[MACE-MPA-0 (machine-learned potential)] Li2SrMgAsPO8 [P3]: ΔE_f = -2.5 eV/atom
[PBEsol] Ni6BSn2 [P-62m]: ΔE_f = -0.2 eV/atom
[LDA] Os2Ge3 [P-4c2]: ΔE_f = -0.1 eV/atom
[PBEsol] alpha′-FeCo: ΔE_f = 0.0 eV/atom
[PET-OMat-S (machine-learned potential)] ordered SnS1.5Se0.5 [P3m1] (remark: doubtful: it includes the strain energy of another functional's geometry): ΔE_f = -0.1 eV/atom
[rev-vdW-DF2] TiSiC2 [P3m1] (remark: doubtful: it includes the strain energy of another functional's geometry): ΔE_f = -0.2 eV/atom
[r2SCAN] FeTe2 [P63/mmc] (remark: doubtful: it includes the strain energy of another functional's geometry): ΔE_f = 0.0 eV/atom [lab value: FeTe2 (ε, Pnnm): formation enthalpy = -17.3 kcal/mol (298 K)]
[PBE] PbZn5S6 [P3m1]: ΔE_f = -0.7 eV/atom
[PBE] Tm2Pt6Ni2P [Amm2]: ΔE_f = -0.8 eV/atom
[PBE] TiW [Pm-3m]: ΔE_f = 0.1 eV/atom
[PBEsol] NiZn2O3 [Cm] (remark: not the ground state): ΔE_f = -1.1 eV/atom
[PBEsol] Fe5Co4Pd [P4/mmm]: ΔE_f = 0.0 eV/atom
[MACE-MPA-0 (machine-learned potential)] NaNdBiI [P4/mmm]: ΔE_f = -1.0 eV/atom
[PET-OMat-S (machine-learned potential)] Ba3Cu2As4 [C2/m]: ΔE_f = -0.7 eV/atom
[MACE-MPA-0 (machine-learned potential)] PbSiCTe [R3m] (remark: doubtful: it includes the strain energy of another functional's geometry): ΔE_f = 0.5 eV/atom
[LDA] MoPt2Se6 [P-3m1] (remark: doubtful: it includes the strain energy of another functional's geometry): ΔE_f = -0.3 eV/atom